According to r²SCAN+rVV10, a free-standing (111) slab of polar orthorhombic (Pca21) ZrO₂ with 5 cation layers (polarization along c, HF adsorbed on both sides, 1 per side per 46 Å² surface cell) (remark: not checked against measurements; includes the effect of the field from its faces' net charge; it may have no barrier to the lower form; only metastable) has an excess stress per surface in the direction of the 7.17 Å cell edge (positive values tensile) of 0.93 N/m, an excess in-plane normal force per unit width per face perpendicular to the 7.17 Å cell edge (positive in tension) of 1.51 N/m and an excess shear stress per face along the 7.17 Å cell edge (absolute value) of 0.13 N/m.